First-principles data

DFT (r2SCAN) gives Ca1 Co1 Ir1 [Imma, orthorhombic] a plasma frequency ω<sub>p</sub> of 4.38 eV, an rms electron group velocity at E<sub>F</sub> of 4.63 ×10⁵ m/s, a ρ<sub>0</sub> × λ of 13.2 ×10⁻¹⁶ Ω m², a minimum unscreened plasma frequency of 3.61 eV, an ω<sub>p</sub>,max of 4.77 eV and a ρλ along the most favorable axis of 11.4 ×10⁻¹⁶ Ω m².
DFT (r2SCAN) gives Ca3Ir4In7 [C2/m] a plasma frequency ω<sub>p</sub> of 3.60 eV, an rms electron group velocity at E<sub>F</sub> of 4.99 ×10⁵ m/s, a ρ<sub>0</sub> × λ of 20.1 ×10⁻¹⁶ Ω m², a minimum unscreened plasma frequency of 2.78 eV, an ω<sub>p</sub>,max of 4.62 eV and a ρλ along the most favorable axis of 12.5 ×10⁻¹⁶ Ω m².
DFT (r2SCAN) gives Ag3 As4 Mg1 Sr2 [P-4m2, tetragonal] a plasma frequency ω<sub>p</sub> of 4.12 eV, an rms electron group velocity at E<sub>F</sub> of 10.5 ×10⁵ m/s, a ρ<sub>0</sub> × λ of 31.6 ×10⁻¹⁶ Ω m², a minimum unscreened plasma frequency of 0.39 eV, an ω<sub>p</sub>,max of 5.04 eV and a ρλ along the most favorable axis of 21.1 ×10⁻¹⁶ Ω m².
r2SCAN+rVV10 gives CaZrBi [P4/nmm] a plasma frequency ω<sub>p</sub> of 2.59 eV, an rms electron group velocity at E<sub>F</sub> of 5.17 ×10⁵ m/s, a ρ<sub>0</sub> × λ of 38.1 ×10⁻¹⁶ Ω m², a minimum unscreened plasma frequency of 0.46 eV, an ω<sub>p</sub>,max of 3.16 eV and a ρλ along the most favorable axis of 25.6 ×10⁻¹⁶ Ω m².
DFT (r2SCAN) gives Mg23 Y6 [Fm-3m, cubic] a plasma frequency ω<sub>p</sub> of 2.13 eV, an rms electron group velocity at E<sub>F</sub> of 2.64 ×10⁵ m/s and a ρ<sub>0</sub> × λ of 32.1 ×10⁻¹⁶ Ω m².
DFT (r2SCAN) predicts that Rh1 Zr1 [Cmcm, orthorhombic] has a plasma frequency ω<sub>p</sub> of 4.42 eV, an rms electron group velocity at E<sub>F</sub> of 4.39 ×10⁵ m/s, a ρ<sub>0</sub> × λ of 11.7 ×10⁻¹⁶ Ω m², a minimum unscreened plasma frequency of 3.41 eV, an ω<sub>p</sub>,max of 5.10 eV and a ρλ along the most favorable axis of 8.99 ×10⁻¹⁶ Ω m².
DFT (r2SCAN) predicts that Au4 Ga7 Y3 [C2/m, monoclinic] has a plasma frequency ω<sub>p</sub> of 3.81 eV, an rms electron group velocity at E<sub>F</sub> of 6.15 ×10⁵ m/s, a ρ<sub>0</sub> × λ of 22.0 ×10⁻¹⁶ Ω m², a minimum unscreened plasma frequency of 2.89 eV, an ω<sub>p</sub>,max of 4.58 eV and a ρλ along the most favorable axis of 15.3 ×10⁻¹⁶ Ω m².
DFT (r2SCAN) gives In3 Mg3 Sn2 [Pmmm, orthorhombic] a plasma frequency ω<sub>p</sub> of 7.81 eV, an rms electron group velocity at E<sub>F</sub> of 11.9 ×10⁵ m/s, a ρ<sub>0</sub> × λ of 10.2 ×10⁻¹⁶ Ω m², a minimum unscreened plasma frequency of 6.85 eV, an ω<sub>p</sub>,max of 8.25 eV and a ρλ along the most favorable axis of 9.39 ×10⁻¹⁶ Ω m².
DFT (r2SCAN) gives Ca1 Ir2 Nb1 Ta1 [I-4m2, tetragonal] a plasma frequency ω<sub>p</sub> of 3.65 eV, an rms electron group velocity at E<sub>F</sub> of 4.34 ×10⁵ m/s, a ρ<sub>0</sub> × λ of 17.3 ×10⁻¹⁶ Ω m², a minimum unscreened plasma frequency of 3.60 eV, an ω<sub>p</sub>,max of 3.74 eV and a ρλ along the most favorable axis of 14.3 ×10⁻¹⁶ Ω m².
DFT (r2SCAN) gives Ge2 La3 Rh7 [R-3m, rhombohedral] a plasma frequency ω<sub>p</sub> of 2.73 eV, an rms electron group velocity at E<sub>F</sub> of 2.37 ×10⁵ m/s, a ρ<sub>0</sub> × λ of 17.9 ×10⁻¹⁶ Ω m², a minimum unscreened plasma frequency of 2.47 eV, an ω<sub>p</sub>,max of 3.18 eV and a ρλ along the most favorable axis of 13.1 ×10⁻¹⁶ Ω m².
DFT (r2SCAN) gives Au2 Sr2 Zn3 [C2/m, monoclinic] a plasma frequency ω<sub>p</sub> of 4.62 eV, an rms electron group velocity at E<sub>F</sub> of 6.24 ×10⁵ m/s, a ρ<sub>0</sub> × λ of 15.9 ×10⁻¹⁶ Ω m², a minimum unscreened plasma frequency of 3.54 eV, an ω<sub>p</sub>,max of 5.37 eV and a ρλ along the most favorable axis of 12.7 ×10⁻¹⁶ Ω m².
DFT (r2SCAN) predicts that Ca2 Ir3 Rh1 Sb4 [P-4m2, tetragonal] has a plasma frequency ω<sub>p</sub> of 3.67 eV, an rms electron group velocity at E<sub>F</sub> of 5.20 ×10⁵ m/s, a ρ<sub>0</sub> × λ of 19.8 ×10⁻¹⁶ Ω m², a minimum unscreened plasma frequency of 1.64 eV, an ω<sub>p</sub>,max of 4.35 eV and a ρλ along the most favorable axis of 14.1 ×10⁻¹⁶ Ω m².
DFT (r2SCAN) predicts that Ag1 Al2 Y3 [P4/mmm, tetragonal] has a plasma frequency ω<sub>p</sub> of 3.04 eV, an rms electron group velocity at E<sub>F</sub> of 3.74 ×10⁵ m/s, a ρ<sub>0</sub> × λ of 22.4 ×10⁻¹⁶ Ω m², a minimum unscreened plasma frequency of 2.99 eV, an ω<sub>p</sub>,max of 3.15 eV and a ρλ along the most favorable axis of 21.3 ×10⁻¹⁶ Ω m².
r2SCAN+rVV10 predicts that K2 Se1 Te2 Tl2 [C2/m, monoclinic] has a plasma frequency ω<sub>p</sub> of 0.73 eV, an rms electron group velocity at E<sub>F</sub> of 4.17 ×10⁵ m/s, a ρ<sub>0</sub> × λ of 461 ×10⁻¹⁶ Ω m², a minimum unscreened plasma frequency of 0.21 eV, an ω<sub>p</sub>,max of 1.19 eV and a ρλ along the most favorable axis of 191 ×10⁻¹⁶ Ω m².
DFT (r2SCAN) predicts that Au4 Pd1 Zn5 [P4/mmm, tetragonal] has a plasma frequency ω<sub>p</sub> of 8.42 eV, an rms electron group velocity at E<sub>F</sub> of 12.7 ×10⁵ m/s, a ρ<sub>0</sub> × λ of 8.98 ×10⁻¹⁶ Ω m², a minimum unscreened plasma frequency of 7.62 eV, an ω<sub>p</sub>,max of 8.80 eV and a ρλ along the most favorable axis of 8.29 ×10⁻¹⁶ Ω m².
DFT (r2SCAN) gives Mn2 Sc1 [Cmcm, orthorhombic] a plasma frequency ω<sub>p</sub> of 2.14 eV, an rms electron group velocity at E<sub>F</sub> of 1.96 ×10⁵ m/s, a ρ<sub>0</sub> × λ of 22.4 ×10⁻¹⁶ Ω m², a minimum unscreened plasma frequency of 1.69 eV, an ω<sub>p</sub>,max of 2.82 eV and a ρλ along the most favorable axis of 13.0 ×10⁻¹⁶ Ω m².